Computed values

| Compound | Space group | Case | Functional | Result |
|---|---|---|---|---|
| C6H18N8O6S2 | P-1 | -3.6% biaxial strain in the (001) plane, other dimensions held | HSE06+D3 | avg. NN distance r_NN 1.107 Å; distance from nitrogen to the closest atom in its first coordination shell 1.010 Å; maximum first-shell bond length around nitrogen 1.021 Å |
| CdPtSi (cadmium platinum silicide) | No. 62 | on the lattice of MgPtSi | r2SCAN | avg. NN distance r_NN 2.542 Å; mean Cd-site bond distance (CN = 16) 3.062 Å |